Calculated properties

Crystal, Symmetry, Case, Theory, Remark, Result
SrTa2O6, P4/mmm, -, DFT (PBEsol), -, lowest optical phonon at the zone centre (negative if imaginary) 67.82 cm⁻¹
Ta2PtPd, "Amm2, No. 38", -, MACE-MPA-0 (machine-learned potential), -, lowest optical phonon at the zone centre (negative if imaginary) 59.32 cm⁻¹
Ba2LaRuO6, "P-1, No. 2", under biaxial strain of +0.5% in the (100) plane, TPSSh, not the ground state, magnetic moment 0.30 μB/atom
HfTaNb, "I4mm, No. 107", -, r2SCAN-L, -, volume 19.5 Å³/atom
Ga5N2As3, "I-4m2, No. 119", -, DFT-LDA, doubtful: it includes the strain energy of another functional's geometry, formation energy -0.25 eV/atom
SrGaScS4, "P4/nbm, No. 125", -, r2SCAN+D3(BJ)-ATM+SOC, -, theoretical smallest direct gap 3.115 eV
Li2AgPS4, "I-42m, No. 121", -, DFT (PBEsol), -, volume 19.4 Å³/atom
MgYScAu2, "I-4m2, No. 119", -, SevenNet-0 (machine-learned potential), -, lowest optical phonon at the zone centre (negative if imaginary) 20.87 cm⁻¹
SnPtGe, "F-43m, No. 216", -, HISS, -, density of states within about 0.2 eV of the Fermi level 0.281 states/eV per atom; mean Fermi velocity 9.946 10⁵ m/s
rhombohedral bismuth telluride, "R-3m, No. 166", "+3% strain along the [11-20] axis, no transverse cell relaxation", rVV10, -, lowest optical phonon at the zone centre (negative if imaginary) 34.65 cm⁻¹
titanium trisulfide, "Cmcm, No. 63", "(010) plane strained biaxially by +1.5%, remaining dimensions unchanged", PET-MAD-S 1.6+D3(BJ) (machine-learned potential), -, lowest optical phonon at the zone centre (negative if imaginary) 69.65 cm⁻¹
Ir7Rh, Fm-3m, -, r2SCAN meta-GGA, -, electron-phonon coupling constant λ 0.433; electrons' mean free path at 300 K 7.649 nm
In4NPAs2, "P3m1, No. 156", -, WC, -, density of states within about 0.2 eV of the Fermi level 0.102 states/eV per atom
Ba3Sr3S2Se4, "C2, No. 5", -, SCAN+rVV10, -, theoretical band gap 2.42 eV
SbAsP6, "R3, No. 146", -, DFT (PBEsol), without LO-TO splitting, highest zone-center phonon 400 cm-1
Ti2RuMoC4, "P2/m, No. 10", -, r2SCAN meta-GGA, -, volume 10.1 Å³/atom
La2ZnPtO6, "R-3, No. 148", -, HSE06 hybrid DFT, -, theoretical smallest direct gap 3.526 eV
AgZnVO4, I-4, -, HSE06 hybrid DFT, -, lattice constant a 5.174 Å; lattice constant c 8.190 Å; density 4.365 g/cm³; mean distance to the nearest neighbour 1.837 Å; shortest distance from Ag to its first shell of neighbours 2.394 Å; longest distance from Ag to its first shell of neighbours 2.394 Å
Zr2CO, "R-3m, No. 166", -, HISS+SOC, -, volume 12.4 Å³/atom
antifluorite lithium telluride, -, under biaxial strain of -1% in the (001) plane, LC-ωPBE, -, lowest optical phonon at the zone centre (negative if imaginary) 272.9 cm⁻¹
TiNbS3Se, "Cm, No. 8", -, optB86b-vdW, -, theoretical band gap 0.00 eV
Ga3Al2BN6, P3m1, -, r2SCAN meta-GGA, -, lowest optical phonon at the zone centre (negative if imaginary) 84.44 cm⁻¹
GaAl3Sb3As, "Pmm2, No. 25", -, BEEF-vdW, without LO-TO splitting, highest zone-center phonon 330 cm-1
rutile-type osmium dioxide, -, -, DFT (PBEsol), "doubtful: the average over energy may be far from the value at the Fermi level itself, and can even change the other way", density of states within about 0.2 eV of the Fermi level 0.511 states/eV per atom
Zr2SSeTe2, "P3m1, No. 156", -1% axial strain in the [11-20] direction, r2SCAN+D3(BJ), -, lowest optical phonon at the zone centre (negative if imaginary) 23.73 cm⁻¹
Cs3Bi3Te2SSe3, "Cm, No. 8", -, rMS-RPBEl, doubtful, hole mass (harmonic mean over directions) 0.870 m_e
NaLuPoTe, "P3m1, No. 156", "(3,3) superlattice", r2SCAN meta-GGA, -, formation energy -1.36 eV/atom
MgNi2Zn3, "P6/mmm, No. 191", -, r2SCAN meta-GGA, -, volume 14.1 Å³/atom
GeSi8C, "R3m, No. 160", under biaxial strain of +1.5% in the (10-10) plane, r2SCAN meta-GGA, -, lattice constant c 46.62 Å; density 2.728 g/cm³; mean distance to the nearest neighbour 2.228 Å; shortest distance from Si to its first shell of neighbours 1.925 Å; longest distance from Si to its first shell of neighbours 2.421 Å; strain normal to the (10-10) plane -0.840 %
AgHg2AlS4, I-42m, -, PET-MAD-S 1.6 (machine-learned potential), -, volume 23.6 Å³/atom
Ba2SrY4O9, R3, -, DFT (PBEsol), -, static dielectric constant 17.7
Sr2CN2F2, "P-3m1, No. 164", -0.5% axial strain in the [1-100] direction, r2SCAN meta-GGA, -, volume 16.8 Å³/atom